Computed values

(010)-oriented Pb3SnS4 surface (space group P21/m), 6.2 Å thick layer by PBEsol → CBM depth below vacuum 3.88 eV
(100)-oriented BaLaS2F surface (space group P4/nmm), 8.3 Å thick layer by HSEsol → CBM depth below vacuum 3.32 eV
orthorhombic CsO4I (space group Pnma), (001) surface, 14.4 Å film by HSE06 → CBM depth below vacuum 3.72 eV
(101)-oriented La2Zr2O5Te2 surface (space group I4/mmm), 12.2 Å thick layer by r2SCAN → CBM depth below vacuum 1.95 eV